First-principles data

Formula, Symmetry, Theory, Remark, K/μ, v_l [km s⁻¹], Transverse elastic wave velocity v_t [km s⁻¹], Debye velocity [km s⁻¹], Θ_D [K], Theoretical minimum κ_L [W/(m·K)]
TaFe2B, Cmcm, r2SCAN, "metallic, and in good metals electrons carry most of the heat", 1.48, 6.32, 3.77, 4.17, 558, 1.6
La2PdO5, I4/m, r2SCAN, "metallic, and in good metals electrons carry most of the heat", 2.39, 5.58, 2.89, 3.24, 390, 1.0
Nb4Mn3Ru, Pmmm, r2SCAN, "metallic, and in good metals electrons carry most of the heat", 2.31, 6.43, 3.37, 3.77, 459, 1.2
half-Heusler TbPtSb, -, r2SCAN, -, 2.06, 4.03, 2.18, 2.44, 252, 0.56
Bi3InO6, R-3, r2SCAN, -, 2.14, 3.66, 1.96, 2.19, 256, 0.65
KSrPO4, Pnma, r2SCAN, -, 2.09, 5.52, 2.98, 3.33, 411, 1.1
Fe2Co, Cmcm, r2SCAN, "metallic, and in good metals electrons carry most of the heat", 1.81, 6.40, 3.61, 4.01, 530, 1.5
C12H8CdN2O5, P-1, r²SCAN+rVV10, -, 2.59, 4.67, 2.36, 2.65, 369, 1.1
MgMn2O4, I4_1/a, r²SCAN+U, -, 2.67, 7.45, 3.72, 4.17, 562, 1.7
Ti4SnO10, P-1, r2SCAN, -, 1.90, 8.31, 4.62, 5.15, 694, 2.0
LaMg4Ni2, P4_2/mnm, r2SCAN, "metallic, and in good metals electrons carry most of the heat", 2.52, 4.53, 2.31, 2.59, 283, 0.69
Pd12AuBi3, P4/mmm, r2SCAN, "metallic, and in good metals electrons carry most of the heat", 3.19, 4.00, 1.88, 2.12, 246, 0.66